Computed values

| formula | space group | system | method | remark | result |
|---|---|---|---|---|---|
| EuGe2-type barium disilicide | - | Sc(Ba), x_Sc = 25% | r2SCAN | - | a 4.005 Å; lattice parameter c 5.120 Å; average distance from the dopant site to its 6 nearest neighbors 3.079 Å; volumetric strain based on volume per atom -6.965 % |
| ScHfSn | - | (100) film, about 8 Å thick ({110} on the underlying tetragonal axes), with Zr for the outermost Sc | HSE06 | - | computed VBM–CBM gap 0.00 eV |
| AlB2-type niobium diboride | - | neutral Va(B), supercell of 24 atoms, under niobium-rich conditions | r2SCAN | - | energy of formation -0.80 eV |
| monoclinic Ta6Nb5 | C2/m, no. 12 | neutral Nb(Ta) (site 1 of 3), 33-atom host supercell | r2SCAN+SOC | - | electronic DOS in a window of about ±0.4 eV centered on the Fermi energy 1.311 states/eV per atom |
| Hf2Zr3N5 | I4/mmm | neutral N vacancy (next to 1 Hf and 5 Zr), 50-atom cell | r2SCAN | - | electronic DOS in a window of about ±0.4 eV centered on the Fermi energy 0.303 states/eV per atom |
| monoclinic IrSnSe | P21/c, no. 14 | (100) facet, slab thickness = 11.8 Å | LDA | doubtful: it includes the strain energy of another functional's geometry | surface energy σ 1.40 J/m2 |
| cubic Ti3Ga2O | P4132, no. 213 | - | r2SCAN | - | a 6.823 Å |
| orthorhombic Co2Pd2Ni3 | Imm2, no. 44 | (100) facet, slab thickness = 3.9 Å | r2SCAN | - | mean nearest-neighbor separation 2.398 Å; film thickness t from the outermost nuclear positions 2.732 Å; separation of the closest pair of atoms 2.272 Å |
| tetragonal WV2O6 | P42/mnm, no. 136 | (001) facet, slab thickness = 17.2 Å | BEEF-vdW | doubtful: it includes the strain energy of another functional's geometry | surface energy σ 1.30 J/m2 |
| monoclinic Sn4Si9C | Cm, no. 8 | - | PBEsol | - | bulk modulus B 73 GPa |
| tetragonal CsBr2 | I4/mmm, no. 139 | (110) facet, slab thickness = 6.9 Å | HISS+SOC | - | computed VBM–CBM gap 3.64 eV |
| tetragonal Y4SiSb2 | I-42d, no. 122 | - | r2SCAN-L | - | electronic DOS in a window of about ±0.4 eV centered on the Fermi energy 0.811 states/eV per atom |